We ran r²SCAN on Ca$_{2}$IrO$_{4}$ (I4/mmm) and found that its formation enthalpy is -2.14 eV atom⁻¹.